DFT results

Task: estimate the B3LYP-D4/C-PCM with no outer waters result for [Ru(C2H3O3)(H2O)4]2+ (solvent: water) (octahedral, doublet, ligand bound by 1 alcohol OH and 1 carboxyl O, protonated at coordinated alcohol O; ligand, in any protonation state: glycolate).
Answer: d(Ru–O_carboxyl) 1.966 Å, bond length from Ru to the ligand's alcohol OH 2.076 Å, r_min(Ru–O_water) 2.037 Å and d_max(Ru–OH2) 2.094 Å